Q: What does r2SCAN with HSE06 band edges give for an In3Ru gate on SiO2 (remark: a learned potential made the glass; doubtful)?
A: The hole barrier is 5.156 eV.

Q: What does DFT (r2SCAN) give for P_Si substitutional impurity at the NiSi(010)∥Si(001) interface (0.84 × 10¹⁴ atoms per square centimeter) (remark: an idealized interface; this method failed its lab check)?
A: The segregation energy (from the interior of Si) is -0.71 eV, the segregation energy (from the interior of NiSi) is -0.63 eV and the shift of the electron barrier (doped less clean) is -0.03 eV.